formula	space group	system	theory	remark	result
clean (10-10)-oriented AlN surface	-	surface Al atom (bonded to 3 N, and to N of the adsorbate; level with the adsorbate-free surface's top heavy atom) beside reacted SiH3(NiPr2) (split into C6H16NSi (on Al and N) and H (on Al)), adsorbate coverage of 1.08 per nm²	r²SCAN on r²SCAN+rVV10 geometries	other products may be lower	Bader effective charge of aluminum in the ground state 2.39 e; Bader charge on Al in the core-hole state, including the charge of the hole 2.64 e
conversion of surface-bound HCOOH to surface-bound HCOO and one H adatom on Rh(111) with acac preadsorbed at an areal density of 1.3 nm⁻²	-	1.57 nm² cell, acac: acetylacetonate	RPBE//rev-vdW-DF2	the clean surface's value is doubtful; the clean surface's cell may differ in width	change in transition-state energy from the clean surface, with both energies relative to the gas 0.00 eV
amorphous Ga-Zn oxide (Ga:Zn = 1:1)	-	Zn atom (bonded to 3 O and 1 H; to 4 O without the defect; 1.72 Å from the defect) at an O vacancy holding one H (charge -1; as H on metal; the missing O was bonded to 2 Ga and 1 Zn; nearest metals Ga at 1.2 Å, Ga at 1.8 Å, Zn at 2.1 Å, Ga at 3.4 Å and Ga at 3.7 Å)	HSE06 on r²SCAN geometries	such values missed their lab check; a learned potential made the glass; metals trap two of the electrons	⁶⁷Zn quadrupolar coupling constant C_Q 15.8 MHz
α-Al2O3(0001) bearing 15.3 bridging OH per nm² (hydroxylated)	-	reaction O-SiHCl2* + H2O → O-SiHCl(OH)* + HCl (co-reactant's ligand exchange; following O-H* + SiHCl3 → O-SiHCl2* + HCl; the grafted Si is bonded to one O of the surface), computational cell spanning 1.37 nm^2	rev-vdW-DF2//r²SCAN+rVV10	r2SCAN+rVV10 missed its lab check on barriers	activation energy from the adsorbed state 0.51 eV; ΔETS (vs. separated reactants) -0.14 eV; Eb,rev from an intermediate state 0.54 eV; effective activation barrier E_eff (maximum height of any state above any preceding state, desorption included) 0.57 eV
unmodified copper (110)	-	ordered monolayer of the phosphonic acid C6H7O3P (R-PO(OH)2 → RPO3H* + ½ H2, R = phenyl), areal density 3.19 nm⁻², 2-molecule supercell	r²SCAN+rVV10 on rev-vdW-DF2 geometries	not checked against measurements; a thicker slab binds a little more weakly	energy of reaction per attached molecule starting from the unfunctionalised substrate and the gas (negative if downhill) -2.50 eV
clean β-Si3N4(0001) slab	-	Si atom (in C5H16NSi2; bonded to N and 2 C, and to N of the surface) of reacted SiMe3(NHSiMe3) (split into C5H16NSi2 (on N and Si) and CH3 (on Si)), adsorbate coverage of 0.67 per nm²	r²SCAN ΔSCF on r²SCAN+rVV10 geometries	not checked against measurements; the surface is metastable, as it has a lower form; other products may be lower	Si 2p3/2 core-level shift relative to Si bonded to N and 3 C in gas-phase SiMe3(NHSiMe3) 1.17 eV; initial-state part of the Si 2p3/2 shift (relative to Si bonded to N and 3 C in gaseous SiMe3(NHSiMe3)) 2.34 eV; final-state (screening) part of the Si 2p3/2 shift (relative to Si bonded to N and 3 C in gaseous SiMe3(NHSiMe3)) -1.17 eV
a-InGaZnO4 with 6.9 surface OH sites per nm²	-	band of the antisymmetric deformation of CH3 bonded to Al (4 modes per cell) at the reacting site before the step O-H* + O-AlMe2* → (O)2AlMe* + CH4 (earlier: AlMe3 monomer binds at O-H and loses Me as CH4), slab model with a cell area of 1.2 nm²	r²SCAN+rVV10	such values missed their lab check in r2SCAN+rVV10; one small patch, and a learned potential made the glass; noisy force constants	ν̃_harm of the band's lowest-wavenumber component 1433 1/cm; harmonic wave number of the uppermost mode in the band 1458 1/cm
monoclinic HfO2	P21/c	Ba on Hf's site next to Si on Hf's site, charge -2, atom: O with 1 Si at 1.65 Å, 1 Hf at 2.17 Å and 1 Ba at 2.48 Å, 1.6 Å from the defect	HSE06 ΔSCF on r²SCAN geometries	such values missed their lab check	O 1s core-level shift relative to the same site in the perfect crystal -0.64 eV; O 1s BE shift referenced to the mean over O sites in the pristine host -0.90 eV